Simulation summary

Crystal & Symmetry & Case & Method & Remark & E$_{B}$(Mo 3d) − E$_{B}$(Mo 3d, perfect crystal) [eV] \\
\hline
2H-MoS2 & P63/mmc & Ti on Mo's site next to a vacancy of S, 2H polytype, at the measured lattice, charge -2, atom: Mo with 5 S at 2.37 to 2.40 Å, 2.4 Å from the defect & PBEsol ΔSCF on r2SCAN geometries & such values missed their lab check, which had only other elements & -1.18 \\